Calculated properties

a regular Al-O bond near the interface of Al2O3 on In-terminated InAs(001), 2.4 Å into the amorphous Al2O3 from interface 1, the upper cation-terminated (001) face of InAs against Al2O3, total charge 0, reaction: among the atoms of Al-O + H2, a step that breaks O-Al, O-Al, Al-O, Al-O, Al-O, Al-O and H-H and forms In-H, Al-O, Al-O, O-Al and O-H | r²SCAN+rVV10 (remark: one path at one site in one model; a more direct path may be much lower; HSE06 and r2SCAN have different tops; not checked against measurements) | barrier for the forward reaction: 1.04 eV | back-reaction barrier, E_b,rev: 0.89 eV
amorphous In-Ga oxide (In:Ga = 2:1), In atom (bonded to 6 O at 2.11 to 2.27 Å), defect-free, quenched sample 7 | HSE06 on r²SCAN geometries (remark: such values missed their lab check, which had only other elements; a learned potential made the glass) | quadrupole coupling constant C_Q of ¹¹⁵In: -146 MHz
the intermediate in the aqueous cleavage of the Si-N bond of Si(OH)3-NHSi(OH)3 (a cluster model of silicon nitride) by H2F3⁻, 3 further explicit waters, etchant at 1 mol/L, associative path; at this point: adduct | B3LYP-D4/C-PCM | Si–N distance to the leaving group: 2.013 Å | Si–F distance to the incoming group: 1.699 Å | angle between the newly bound group and the leaving group at the reaction center: 173 °
hydrogen interstitial (H_i) in the vicinity of the bixbyite In2O3(001)–amorphous Al2O3 interface, 7.3 Å inside c-In2O3 (bixbyite) from interface #1, 1 O neighbours at charge +1, 2 In neighbours at charge -1 | TASK (remark: one site in one model; its depth differs with its charge; the same calculation in HSE06 missed its lab check) | effective correlation energy U (negative for negative-U behavior), charge state 0: -3.21 eV
WC (tungsten monocarbide) (space group No. 187), vacancy-assisted Fe migration, replacing tungsten, with a tungsten-site vacancy as its partner | RPBE on r²SCAN geometries | magnetic moment of the iron atom in the minimum-energy configuration: 0.93 Bohr magnetons
cubic scandium sesquioxide (space group No. 206), complex formed by a Zr-on-Sc substitution and a F-on-O substitution, ground-state configuration in each charge state | HSE (remark: not checked against measurements) | formation energy change ΔE_form of the defect in charge state 0 for a -1.5% hydrostatic change in cell volume: 124 meV | formation energy change ΔE_form of the defect in charge state 0 for a +1.5% hydrostatic change in cell volume: -124 meV | strain-induced change in formation energy of the defect in charge state 0, most favourable orientation, (001) biaxial strain of -2%: 182 meV | strain-induced change in formation energy of the defect in charge state 0, most favourable orientation, (001) biaxial strain of +2%: -202 meV | E_form(ε = -1%) − E_form(ε = 0), uniaxial σ ∥ [110], q = 0, lowest-energy orientation: 15 meV | E_form(ε = +1%) − E_form(ε = 0), uniaxial σ ∥ [110], q = 0, lowest-energy orientation: -52 meV
S at the coincidence interface of Ru(0001) with two sheets of graphene, substituting on the most open Ru site, one solute atom per 0.82 nm², matched at 13:16 surface cells, rotated by 13.9°, graphene strained by -1% and -1% | r²SCAN+rVV10 (remark: not checked against measurements; an idealized interface, with no sites tried inside the graphene) | solute segregation energy, referenced to a substitutional site in bulk Ru (negative values favour segregation): -2.63 eV
amorphous Mo45Si30O25, melt-quenched, atoms at rest | PBEsol + Kubo-Greenwood (remark: the same calculation in r2SCAN missed its lab check on glasses; its elements have begun to separate, so it may depend on the cell's size; a learned potential made the glass) | zero-temperature resistivity: 278 μΩ cm
Hf (hafnium metal) (space group No. 194), brittle cleavage parallel to the (11-20) crystallographic plane, cut across the 1.60 Å interlayer gap | r²SCAN (remark: r2SCAN probably overstates the clean faces' magnetism) | unrelaxed E_sep (opening δ = 0.15 Å): 0.072 J/m2 | unrelaxed E_sep (opening δ = 0.3 Å): 0.256 J/m2 | unrelaxed E_sep (opening δ = 0.45 Å): 0.509 J/m2 | unrelaxed E_sep (opening δ = 0.6 Å): 0.792 J/m2 | unrelaxed E_sep (opening δ = 0.8 Å): 1.194 J/m2 | unrelaxed E_sep (opening δ = 1.05 Å): 1.699 J/m2
pristine GaSb(110), etch step *SbH2 + *SbH → *Sb + SbH3(g) (SbH3 forming from SbH2 and a neighbouring SbH; once the site has reacted with 3 HCl), cell area 1.58 nm² | RPBE//r²SCAN+rVV10 (remark: not checked against measurements; a better way to the gas may need less; a higher saddle may lie on the way; includes a rearrangement after desorption; other bonds change too; the initial surface may have a lower form; the path doesn't form the gaseous product) | overall barrier height (greatest energy of any state above any preceding one, desorption steps included): 1.29 eV
Si vacancy near the interface of pseudomorphic Si on Si0.75Ge0.25(001), 7.6 Å into Si0.75Ge0.25 from interface no. 1, site having 1 Ge and 3 Si atoms as bonding partners | TASK (remark: one site in one model; a broken-symmetry spin state; the same calculation in HSE06 missed its lab check) | thermodynamic charge transition level ε(0/-1) referenced to the Si0.75Ge0.25 valence band maximum: 0.41 eV
gas-phase protolysis Ni(EtCp)2 + HCl → Ni(EtCp)Cl + EtCpH, EtCpH: 1-ethylcyclopentadiene | r²SCAN-D4 on a saddle from the learned potential OrbMol-v2 (remark: not checked against measurements; DFT didn't confirm this saddle) | relative electronic energy of the TS, triplet path, referenced to infinitely separated reactants: 27.5 kJ/mol